First-principles data

monoclinic Mg₂TaN₃ [C2/c] was studied in r2SCAN, where its enthalpy of formation equals -1.32 eV per atom.